First-principles data

## amorphous InGaZnO₄ with a low mass density of 4.75 g cm⁻³, O atom (bonded to 1 In, 1 Ga and 1 Zn; 3.06 Å from the defect) at an O vacancy holding one H (charge +1; as H on metal; the missing O was bonded to 2 In and 1 Zn; nearest metals In at 2.1 Å, Zn at 2.5 Å, In at 2.6 Å, Zn at 2.9 Å and Zn at 3.7 Å)
r2SCAN results
remark: not checked against measurements; a learned potential made the glass; without the cell's charged background, about 0.2 eV higher per unit of positive charge; with the core hole its sign may differ
initial-state O 1s core-level binding energy shift relative to the O average in the defect-free film: 0.42 eV
change in the atom's initial-state O 1s binding energy on introducing the defect: 0.03 eV